DFT results

## w-SiC with a 180° domain wall on (10-10), IDB* boundary on {10-10}, +4% equibiaxial strain ⊥ c
DFT-r2SCAN results
remark: not checked against measurements
wall energy: 378 mJ/m²
barrier for the whole wall to move one step: 858.1 mJ/m²
change in polarization across the wall: 353.0 μC/cm²

## the aqueous cleavage of the Ga-P bond of Ga(OH)2(H2O)-PH2 (a cluster model of GaP) by acid hydrolysis with H3O⁺, 1 further explicit water, etchant at 1 mol/L, hydrolysis
PBE0-D3(BJ)/SMD//B3LYP-D4 results
remark: this method missed its lab check; the change with temperature is unreliable; the metal has fewer neighbors than in many solids, so may react far more easily than its film; the metal may hold too few waters; with so few waters the separated reactants lie too high, so the etchant seems too reactive; ωB97M-V's barriers on metals are below measured ones
log10 of the Eyring rate per bond in s⁻¹ (80 °C, 1 mol/L of etchant): 5.1
log10 of the Eyring rate per bond in s⁻¹ (160 °C, 1 mol/L of etchant): 6.7

## a-InZnO (In:Zn = 1:1), O atom (neighbours Zn at 2.01 Å (which has 4 O), In at 2.07 Å (4 O), In at 2.20 Å (6 O); 2.69 Å from the defect) at an O vacancy (charge +2; the missing O was bonded to 2 In and 2 Zn; nearest metals Zn at 2.1 Å, In at 2.3 Å, In at 2.5 Å, Zn at 3.0 Å and Zn at 3.1 Å), broadening = 1 eV, energy calibrated to expt. ZnO peak
r2SCAN with half a core hole results
remark: such values missed their lab check; a learned potential made the glass
onset of the O K-edge absorption (where the cross-section reaches 0.25 Mb): 530.94 eV
centroid of the O K-edge absorption (over 528 to 548 eV): 538.10 eV
peak energy of the O K-edge absorption (1st of 3 peaks): 533.6 eV
peak energy of the O K-edge absorption (2nd of 3 peaks): 537.8 eV
peak energy of the O K-edge absorption (3rd of 3 peaks): 542.7 eV

## Pca2_1 Hf0.5Zr0.5O2 (011) slab in vacuum (8 cation layers), polarization along the c axis, alternating Hf/Zr layers, NH2⁻ added to the positive side and H⁺ to the negative side, 1 of each per 37 Å² surface cell
one-shot HSE06 on r2SCAN+rVV10 orbitals and geometries results
remark: not checked against measurements; sensitive to the arrangement of H; the k-mesh can miss a band edge
ionisation energy (polarization's positive face): 6.47 eV
ionisation energy (polarization's negative face): 5.54 eV
electron affinity (polarization's positive face): 2.30 eV
electron affinity (polarization's negative face): 1.37 eV
computed band gap (counting any surface states): 4.2 eV

## SiO(ads) → O(ads) + Si(ads) on Mo(110) with 10.7 O atoms per nm² preadsorbed, slab cell with a surface area of 1.12 nm²
harmonic transition-state theory on optB88-vdW//rev-vdW-DF2 results
remark: the same calculation in rev-vdW-DF2 missed its lab check on clean surfaces' barriers; the layer has a lower arrangement that the search missed; the saddle has no imaginary mode on a rigid slab; the layer rearranges into a higher form than its reference, and a lower one may exist
log10 of the forward rate constant in s⁻¹ (200 °C): 4.6
log10 of the forward rate constant in s⁻¹ (300 °C): 6.0
log10 of the forward rate constant in s⁻¹ (400 °C): 7.0
log10 of the backward rate constant in s⁻¹ (300 °C, per site at unit coverages): 4.2

## a free-standing (111) film of 5 cation layers cut from non-polar orthorhombic (Pbcn) HfO2, indexed on a 4.9 × 5.7 × 5.2 Å cell, with 1 HF taken up on each face per 48 Å² cell
r2SCAN+rVV10 results
remark: the same calculation in HSE06 missed its lab check; sensitive to the arrangement of H; the k-mesh can miss a band edge
ionisation energy (from the bulk band edge, mean of both faces): 8.05 eV

## aqueous-phase Zn–O bond scission by HBr in the Zn(OH)(H2O)2–OZn(OH)(H2O)2 cluster model of In-, Ga-, Zn- or Sn-based oxides (IGZO, ITO, etc.), 3 more waters included explicitly, 1 mol dm⁻³ etchant with its components already associated, metal first takes up the new ligand
ωB97M-V/C-PCM//B3LYP-D4 results
remark: this method missed its lab check; the metal has fewer neighbors than in many solids, so may react far more easily than its film; the metal may hold too few waters; ωB97M-V's barriers on metals are below measured ones; forms with a further bridge, which can be much lower, were left out
Gibbs energy barrier at 25 °C (largest rise from the reactants or any minimum reached first): 29.3 kJ/mol
log10 of the Eyring rate per bond in s⁻¹ (25 °C, 1 mol/L of preassociated etchant): 7.7

## Pd (space group Fm-3m), interstitial N, under 1 bar of N2, if no compound forms
PBEsol on rescaled r2SCAN geometries results
remark: the same calculation in r2SCAN missed its lab check on heats of solution; run without spin, though r2SCAN would give the crystal moments
log10 of the solubility in N atoms per host atom (100 °C): -19.1
log10 of the solubility in N atoms per host atom (400 °C): -12.5
log10 of the solubility in N atoms per host atom (800 °C): -9.3

## hydroxylated α-cristobalite SiO2(101) (single silanols, 4.9 OH/nm²), O atom (in Cl3HOTa; bonded to H and Ta; accepting an H bond from O) of the adsorbed product of the step O-TaCl4* + H2O → O-TaCl3(OH)* + HCl (earlier: TaCl5 binds at O-H and loses Cl as HCl), θ = 0.61 nm⁻²
r2SCAN+rVV10 results
remark: the product may have lower forms
bond length O-H: 0.96 Å
bond length O-Ta: 1.92 Å
hydrogen-bond length from H to its acceptor (accepted from O): 1.70 Å
height above the adsorbate-free surface's top heavy atom: 1.2 Å

## H-terminated Ge(110) (one H per surface Ge atom), etch step (*Ge)(*GeH)2GeH + H2O(g) + H2O(g) → (*Ge)(*GeH)GeH(OH) + *GeH2 + H2O(g) (H2O breaking the Ge-Ge chain bond, with a second H2O as the proton's relay), A_cell = 1.36 nm²
rev-vdW-DF2//r2SCAN+rVV10 results
remark: r2SCAN+rVV10 missed its lab check on barriers
activation barrier (from the adsorbed state): 1.90 eV
transition-state energy (relative to the separated reactants): 1.42 eV
reverse barrier (from the adsorbed products): 0.74 eV

## gas-phase reaction Ru(C6H6)(cod) → Ru(C6H6) + cod, cod: 1,5-cyclooctadiene
ωB97M-V//PBE0-D3(BJ) results
remark: not checked against measurements; unsure, as CCSD(T) disagrees
bond dissociation enthalpy at 298 K: 341.1 kJ/mol
Gibbs energy of reaction at 298 K and 1 bar: 277 kJ/mol
Gibbs energy of reaction at 500 K and 1 bar: 232 kJ/mol
Gibbs energy of reaction at 700 K and 1 bar: 189 kJ/mol

## elementary step AlI3* → AlI2* + I* on the IrAl(110) surface
non-spin-polarized r2SCAN+rVV10//rev-vdW-DF2 in VASP results
remark: the same calculation in rev-vdW-DF2 missed its lab check; these minima needn't be the lowest
forward barrier from the local minimum just before the transition state: 0.008 eV
reverse barrier from the local minimum just after the transition state: 0.109 eV